{"compound": "HfTi₅In₆(001) surface", "space_group": "Immm, orthorhombic", "system": "d_slab = 19.0 Å", "method": "optB88-vdW", "average DOS within approximately ±0.2 eV of the Fermi level [states/eV per atom]": 0.966}
{"compound": "MgVPd₁₄", "space_group": "P4/mmm, tetragonal", "system": "Ag at the Pd position (site 1 of 5), on 1 of 28 sublattice sites", "method": "MACE-MPA-0 (machine-learned potential)", "energy of substitution [eV]": -0.04}
{"compound": "YCu₇O₁₂", "space_group": "Im-3, cubic", "system": "neutral missing Cu atom (6-fold site), 40-atom cell, μ_i = μ_i(pure element)", "method": "MACE-MPA-0 (machine-learned potential)", "E_form [eV]": 3.22}
{"compound": "NaLi₂H₃N₂", "space_group": "Pm, monoclinic", "system": "C at the N position (4-fold site), on 1 of 8 sublattice sites", "method": "GGA-PBEsol", "remark": "doubtful", "computed largest eigenvalue gap in the neighborhood of the Fermi level [eV]": 1.014}
{"compound": "InGa3Te3S", "space_group": "P3m1", "system": "neutral Te interstitial, 32-atom cell", "method": "HSE06+D3(BJ)", "computed largest eigenvalue gap in the neighborhood of the Fermi level [eV]": 1.086, "computed HOMO-LUMO gap [eV]": 1.086}
{"compound": "uranyl difluoride", "space_group": "R-3m, rhombohedral", "system": "freestanding sheet, 1L nanosheet", "method": "SOGGA", "computed minimum direct band gap [eV]": 2.426}
{"compound": "GaAl₃N₂P₂", "space_group": "Cm, monoclinic", "system": "C at the N position (next to 3 Al and 1 Ga), on 1 of 8 sublattice sites", "method": "rSCAN", "remark": "doubtful: it includes the strain energy of another functional's geometry", "energy of substitution [eV]": 1.97}
{"compound": "Ti₁₃Nb₃", "space_group": "Amm2, orthorhombic", "system": "Ta at the Ti position (site 1 of 7), on 1 of 26 sublattice sites", "method": "GGA-PBEsol", "average DOS within approximately ±0.4 eV of the Fermi level [states/eV per atom]": 1.450}
{"compound": "Sc2WRh9", "space_group": "P4/mmm", "system": "Ta substituting for Sc, 1 in 8", "method": "BEEF-vdW", "remark": "doubtful: it includes the strain energy of another functional's geometry", "energy of substitution [eV]": 0.03}
{"compound": "NbNiB", "space_group": "P-62m, hexagonal", "system": "Co at the Ni position, on 1 of 9 sublattice sites", "method": "r²SCAN+rVV10", "energy of substitution [eV]": 0.01}
{"compound": "Au₂SnSb(11-20) surface", "space_group": "R-3m, rhombohedral", "system": "d_slab = 14.2 Å", "method": "GGA-PBEsol", "surface energy per unit area [J/m²]": 0.75}
{"compound": "K₂CdSnS₄(001) surface", "space_group": "I-42m, tetragonal", "system": "d_slab = 6.7 Å", "method": "HSE", "mean nearest-neighbour distance [Å]": 2.546, "height difference between the highest and lowest nuclei in the film [Å]": 7.396, "shortest interatomic distance [Å]": 2.311}
{"compound": "Cs₂CdNiF₆", "space_group": "Fm-3m, cubic", "method": "GGA-PBEsol", "remark": "not the ground state", "Voigt–Reuss–Hill shear modulus [GPa]": 32.88, "VRH Young's modulus [GPa]": 85.58, "C11 [GPa]": 119.7, "C12 [GPa]": 47.84, "C44 [GPa]": 31.00, "largest normal-mode wavenumber at the simulation cell's Brillouin-zone center [cm^-1]": 444.1}
{"compound": "LaCuO₃(010) surface", "space_group": "Pbcm, orthorhombic", "system": "d_slab = 12.6 Å", "method": "r²SCAN+D3(BJ)", "computed minimum direct band gap [eV]": 1.139}
{"compound": "Cs₂PdH₂(001) surface", "space_group": "Pnnm, orthorhombic", "system": "d_slab = 16.3 Å", "method": "optB88-vdW", "remark": "doubtful: it includes the strain energy of another functional's geometry", "surface energy per unit area [J/m²]": 0.29}
{"compound": "Nb3In", "space_group": "Pm-3n", "system": "Au substituting for In, 6.25% Au", "method": "r²SCAN", "average DOS within approximately ±0.4 eV of the Fermi level [states/eV per atom]": 1.193}
{"compound": "AgIn5Sb", "space_group": "I4mm", "system": "(100) surface, 6.6 Å film", "method": "HSE", "remark": "doubtful: the cells may differ in a second way, such as a distortion that only some of them made, so their differences needn't come from the stated change", "average DOS within approximately ±0.2 eV of the Fermi level [states/eV per atom]": 0.274}
{"compound": "L10 NiFe", "system": "In at the Ni position, on 1 of 16 sublattice sites", "method": "r²SCAN", "average DOS within approximately ±0.4 eV of the Fermi level [states/eV per atom]": 0.606, "spin polarization P close to the Fermi level [%]": -52.68, "largest single-site spin moment (m_max) [μ_B]": 2.943}
{"compound": "AuIn₈Bi₂", "space_group": "C2/m, monoclinic", "method": "r²SCAN", "remark": "doubtful: it includes the strain energy of another functional's geometry", "heat of formation [eV per atom]": -0.03}
{"compound": "Ag₅Ga₄(110) surface", "space_group": "I4/mmm, tetragonal", "system": "d_slab = 14.0 Å", "method": "r²SCAN", "electron work function [eV]": 4.36}
{"compound": "AgGe₂As₃", "space_group": "Cc, monoclinic", "method": "r²SCAN", "average bond length from As to its 4 closest atoms [Å]": 2.497}
{"compound": "La₈Zn(110) surface", "space_group": "I4/mmm, tetragonal", "system": "d_slab = 7.5 Å", "method": "HSE", "electron work function [eV]": 2.86}
{"compound": "BaCuBiTe₃(010) surface", "space_group": "P2₁/m, monoclinic", "system": "d_slab = 8.8 Å", "method": "r²SCAN+SOC", "remark": "doubtful: it includes the strain energy of another functional's geometry", "surface energy per unit area [J/m²]": 0.31}
{"compound": "BaSrSnO4", "space_group": "Cmcm", "system": "Ag substituting for Sr, 1 in 6", "method": "r²SCAN", "total spin magnetic moment of the cell [μ_B]": 1, "largest single-site spin moment (m_max) [μ_B]": 0.225}